Simulation summary

low-density amorphous structure of InGaZnO4 at 5.24 grams per cubic centimetre, O atom (bonded to 2 Ga and 1 Zn; 3.67 Å from the defect) at interstitial H (charge -1; as H on metal; nearest metals In at 1.7 Å, Ga at 2.7 Å, Zn at 3.0 Å, Zn at 3.3 Å and Ga at 3.5 Å) by HSE06 on r²SCAN geometries (remark: such values missed their lab check; a learned potential made the glass; usually not the lowest form at this charge) -> quadrupole coupling C_Q of ¹⁷O 5.03 MHz